clean α-Al₂O₃(0001) surface, Ga atom (in C4H10Ga; bonded to 2 C, and to 2 O of the surface) of reacted GaEt3 (split into C4H10Ga (on Al and O) and C2H5 (on Al)), adsorbate coverage of 0.73 per nm²
functional: r²SCAN+rVV10
remark: other products may be lower
smallest bonded Ga–C distance: 1.97 Å
longest Ga–C bond length: 2.29 Å
minimum adsorbate–substrate bond length d(Ga–O): 1.91 Å
maximum Ga–O bond distance to the substrate: 1.94 Å
Δz above the uppermost heavy atom of the adsorbate-free surface: 1.3 Å

gas-phase elimination of atomic fluorine from CH₂FI⁺ yielding CH₂I⁺
functional: ωB97M-V//ωB97X-D3(BJ)
remark: not checked against measurements
D(0 K): 3.34 eV

P-4m2 phase of Si₃Ge with aluminum substituted for 1.56% of its germanium atoms (1.9×10²⁰ dopants per cm³), periodically doped ordered alloy, neutral impurities, r2SCAN cell parameters from before doping, excluding SOC
functional: TASK on r²SCAN geometries
remark: not checked against measurements
band velocity at the Fermi surface normalized to the undoped band's (corrected for the dopant array's band folding): 0.98
Bloch character of the unfolded band at the Fermi energy: 85 %
Al-derived fraction of the band at the Fermi level EF: 1.5 %
wavefunction weight of the undoped band on the replaced atom at kF: 0.6 %

gaseous SiMe2(NCO)⁻, singlet, anion of: (isocyanato)dimethylsilicon
functional: ωB97X-D3(BJ)
Hirshfeld atomic charge of Si: -0.06 e
charge per CH3 ligand (Hirshfeld): -0.24 e
Hirshfeld charge on the isocyanato ligand: -0.46 e

the gas-phase reaction TiBr(OMe)3 → TiBr(OMe)2 + OMe
functional: PBE0-D3(BJ)
remark: not checked against measurements
BDE at 298 K: 371.5 kJ/mol
ΔS of reaction at T = 298 K and p = 1 bar: 190 J/(mol K)

Ti-substituted ZnO (P63mc, Zn-site dopant fraction 2.08%, dopant density 8.8×10²⁰ cm⁻³), periodic neutral impurities, r2SCAN lattice of the undoped host, spin-orbit coupling neglected
functional: TASK on r²SCAN geometries
remark: the same calculation in HSE06 missed its lab check
computed band gap change of the undoped host at the same electron concentration in a jellium background: -0.093 eV
optical bandgap increase of the undoped host with as many excess electrons in a homogeneous neutralizing background: 1.509 eV
optical mass of the pristine host at the same free-electron density with compensating jellium: 0.503 m_0
unscreened plasma frequency of the undoped host with the same number of electrons in a jellium background: 2.20 eV

CH₃CH(CH₃)NC(CH₃)NC(CH₂)CH₃* → CH₃CH(CH₃)NC(CH₃)NC(CH₂)CH₂* + H* on Cu(111)
functional: harmonic transition-state theory on optB88-vdW//rev-vdW-DF2
remark: the same calculation in rev-vdW-DF2 missed its lab check on barriers
200 °C forward rate constant, log10(k/s⁻¹): 2.7
300 °C forward rate constant, log10(k/s⁻¹): 4.5
400 °C forward rate constant, log10(k/s⁻¹): 5.7
300 °C reverse rate constant per site at unit coverages, log10(k/s⁻¹): 7.4

one Cr atom on free-standing monolayer 1H-TaS2 with O in place of one S of the upper face
functional: rev-vdW-DF2
remark: not checked against measurements
top-to-bottom penetration barrier (Eb) from the as-landed adsorbed state: 2.68 eV
activation energy for passing through the sheet from below, starting from the landing site: 2.65 eV

Ti₅Si₃ (P6₃/mcm), randomly distributed Ti vacancies, concentration 10% on the titanium sublattice, 6.2 per 100 sites overall
functional: PBEsol
atomic RMSD from ideal lattice sites: 0.09 Å
largest principal strain against the perfect crystal at equal volume (in any cell, uncertain by up to 2 points): 0.8 %

Hf₃Ge₂ (P4/mbm), crystal structure from r2SCAN
functional: r²SCAN with spin–orbit coupling + Boltzmann transport with a constant mean free path
remark: the same calculation in r2SCAN missed its lab check; a component's sign depends on the scattering that is assumed
low-field ordinary Hall constant at 295 K for a field applied along the a direction (positive if hole-like): 0.639 ×10⁻¹⁰ m³/C
normal Hall coefficient at 295 K in a weak magnetic field parallel to c (negative for n-type conduction): 2.89 ×10⁻¹⁰ m³/C
295 K ordinary Hall coeff. (low field, avg. over directions, − for electrons, + for holes): 1.39 ×10⁻¹⁰ m³/C

the aqueous cleavage of the Si-O bond of Si(OH)3-OC2H5 (a cluster model of deposited SiO2) by acid hydrolysis with H3O⁺, 3 further explicit waters, etchant at 1 mol/L, associative path
functional: ωB97M-V/C-PCM//B3LYP-D4
remark: this method missed its lab check; probably too high, as the hydronium must stay beside the bond
free energy of the pre-reaction complex with respect to the isolated reactants at 25 °C: 30.6 kJ/mol
ΔG‡(TS1) vs. separated reactants (Si–O formation + H transfer, 25 °C): 61.3 kJ/mol
Gibbs free energy change for forming the intermediate adduct from the separated reactants at 25 °C: 50.4 kJ/mol
ΔG(TS2, Si–O cleavage + H transfer) vs. separated reactants at 25 °C: 66.9 kJ/mol
relative Gibbs energy of the post-reaction complex (25 °C, separated reactants as zero): 29.0 kJ/mol

gas-phase dissociative ionization e⁻ + EtNH2 → NH2CH2CH2⁺ (rearranged) + H + 2 e⁻, parent molecule: ethylamine
functional: ωB97M-V//ωB97X-D3(BJ)
0 K thermochemical limit for the reaction: 9.47 eV

bare W(110), trimethylaluminium adsorbed on a full inhibitor layer of butanethiol (bound by BuSH → C4H9* + S* + ½ H2; 2.7 per nm²), 1.48 nm² cell, gas at 10 Pa
functional: transition-state theory on optB88-vdW//r²SCAN+rVV10
remark: not checked against measurements; with estimated vibrations
log10(equilibrium coverage) of the molecularly adsorbed species at 250 °C, as a fraction of sites and with reactions neglected: -4.9

amorphous In-Ga oxide (In:Ga = 1:5), O atom (bonded to 1 In and 2 Ga; 1.69 Å from the defect) at interstitial H (charge +1; as a hydroxyl; nearest metals Ga at 2.4 Å, Ga at 2.5 Å, In at 2.5 Å, Ga at 2.8 Å and Ga at 2.9 Å)
functional: r2SCAN
remark: such values missed their lab check; a learned potential made the glass; the sign means little, as η is near 1
electric quadrupole coupling constant C_Q of the O-17 nucleus: 3.80 MHz
electric field gradient asymmetry parameter: 0.97

cyclo[C(CHCH₂)CHCHCHCHCH]* on Ru(101̄5)
functional: detailed balance with unit sticking on rev-vdW-DF2
remark: this method missed its lab check on binding energies
log10 k_des(200 °C) in s⁻¹: -22.5
log10 k_des(300 °C) in s⁻¹: -15.2
log10 k_des(400 °C) in s⁻¹: -10.1

Nb adatom on a free-standing 1T-ZrS₂ monolayer containing a single top-layer S vacancy, binding site reached from above the sheet
functional: r²SCAN+rVV10
remark: this method missed its lab check
height relative to the layer mid-plane (negative below): 2.19 Å